Simulation summary

AlNi2 (I4/mmm, no. 139) by PBEsol => density of states N(E) averaged over approximately EF ± 0.2 eV 0.637 states/eV per atom, mean Fermi velocity ⟨vF⟩ 3.765 10⁵ m/s
AuLi (I41/amd, no. 141) by r2SCAN => density of states N(E) averaged over approximately EF ± 0.2 eV 0.265 states/eV per atom, mean Fermi velocity ⟨vF⟩ 9.069 10⁵ m/s
ordered Hf0.5Zr0.5Cu (P4mm, no. 99), on the lattice of HfZrAg2 by PBEsol => density of states N(E) averaged over approximately EF ± 0.2 eV 0.635 states/eV per atom, mean Fermi velocity ⟨vF⟩ 4.143 10⁵ m/s, direction-averaged Drude plasma frequency 4.314 eV, bare in-plane plasma frequency ωp,ab 4.615 eV, intraband plasma energy for polarisation parallel to the c axis 3.637 eV, bulk resistivity × MFP, directional mean 12.28 10⁻¹⁶ Ω m²
Ni2AgZn (P4/mmm), at 6 GPa by LDA (VWN) => density of states N(E) averaged over approximately EF ± 0.2 eV 0.379 states/eV per atom, mean Fermi velocity ⟨vF⟩ 5.177 10⁵ m/s